We ran HISS on Pt$_2$NiSi$_3$ (space group R3m) and found that its mean density of states in a window of roughly ±0.2 eV centred on E$_F$ is 0.266 states/eV per atom. We ran TM on Eu2MnH6 (space group P-3m1) and found that its mean density of states in a window of roughly ±0.2 eV centred on E$_F$ is 1.635 states/eV per atom, its spin polarization near E$_F$ is 91.61 % and its highest spin moment of any atom is 6.416 μB. We ran DFT (PBEsol) on Ru$_2$AlB$_2$ (space group Cmmm) (lattice parameters set to Fe$_2$AlB$_2$ values) and found that its mean density of states in a window of roughly ±0.2 eV centred on E$_F$ is 0.508 states/eV per atom. When Ta2W3Mo2 (space group R-3m) (+2% biaxial strain in the (0001) plane, other dimensions held) is calculated with hybrid DFT (HSE06), the mean density of states in a window of roughly ±0.2 eV centred on E$_F$ is 0.345 states/eV per atom, the energy difference ΔE with respect to the unstrained lattice is 24.86 meV per atom and the average of the two in-plane principal stresses (tension taken as positive) is 11.65 GPa. When Hf$_4$ZrRh (space group P4/mmm) (+1% axial strain in the [001] direction) is calculated with DFT (LDA), the mean density of states in a window of roughly ±0.2 eV centred on E$_F$ is 1.039 states/eV per atom. When Co4AuSn5 (space group P4/mmm) is calculated with DFT (PBEsol), the mean density of states in a window of roughly ±0.2 eV centred on E$_F$ is 0.805 states/eV per atom, the spin polarization near E$_F$ is -42.30 % and the highest spin moment of any atom is 0.650 μB. When CaGd$_2$Zn$_6$ (space group P6/mmm) is calculated with LDA+U+SOC, the mean density of states in a window of roughly ±0.2 eV centred on E$_F$ is 0.764 states/eV per atom, the highest spin moment of any atom is 6.945 μB and the maximum absolute site-resolved orbital moment m$_{orb}$ is 0.003 μB. When SrCoSn2Ge (space group I4mm) is calculated with DFT (PBEsol), the mean density of states in a window of roughly ±0.2 eV centred on E$_F$ is 0.483 states/eV per atom, the Voigt–Reuss–Hill shear modulus is 33.91 GPa, the VRH Young's modulus is 88.07 GPa, the elastic stiffness constant C$_{11}$ is 115.5 GPa, the elastic stiffness constant C$_{12}$ is 45.92 GPa and the elastic stiffness constant C$_{13}$ is 53.52 GPa.